orthorhombic Ti$_2$Co$_2$Ag (space group Immm); DFT (PBEsol); computed VBM–CBM gap 0.00 eV
ZnMgPtSb (space group F-43m); r2SCAN+SOC; computed VBM–CBM gap 0.00 eV
CaAlGa2 (space group Cmcm); HSE06 hybrid DFT; computed VBM–CBM gap 0.00 eV
tetragonal W$_2$S (space group P4/nmm); HSE06+D3(BJ); computed VBM–CBM gap 0.00 eV
rhombohedral CaCdBr$_2$ (space group R-3m); HSE06 hybrid DFT; computed VBM–CBM gap 2.20 eV
MgLaGe2 (space group P4/mmm); rev-vdW-DF2; computed VBM–CBM gap 0.00 eV
WNi2 (space group Cmcm); HISS; computed VBM–CBM gap 0.00 eV
tetragonal Sc$_2$AlN$_3$ (space group I4/mmm), +2% biaxial strain in the (001) plane; optB86b-vdW; computed VBM–CBM gap 0.29 eV
B20 MnSi, +2.25% biaxial strain in the (001) plane; DFT-LDA; computed VBM–CBM gap 0.00 eV; vs expt.: unstrained MnSi (P213): band gap 0 eV (a metal, no gap)
cubic Pb$_6$SiO$_8$ (space group F-43m); DD-RSH-CAM; computed VBM–CBM gap 3.71 eV
Al2Se5 (space group I4/m), -1% biaxial strain in the (001) plane; TASK; computed VBM–CBM gap 2.25 eV
antifluorite K$_2$S; DD-RSH-CAM; computed VBM–CBM gap 4.59 eV